## BaTeSe2 (P2/m)
r2SCAN+rVV10 results
mean atomic volume: 30.2 Å³/atom